crystal & space group & case & functional & result \\
\hline
Sr2MnO3 & Immm & - & HSEsol & electronic density of states near the Fermi level (within about 0.2 eV) 0.091 states/eV per atom; spin polarization near the Fermi level 36.32 %; maximum spin magnetic moment on a single atom 3.037 μB \\
Hf$_{2}$TaCN & R3m, no. 160 & fixed Hf$_{2}$ZrCN cell & optB86b-vdW & electronic density of states near the Fermi level (within about 0.2 eV) 0.244 states/eV per atom \\
Zr$_{2}$Zn$_{2}$GaGe & P$\bar{6}$m2, no. 187 & - & HSEsol & electronic density of states near the Fermi level (within about 0.2 eV) 0.204 states/eV per atom \\
C54 TiSi2 & Fddd & - & GGA-PBEsol & electronic density of states near the Fermi level (within about 0.2 eV) 0.366 states/eV per atom \\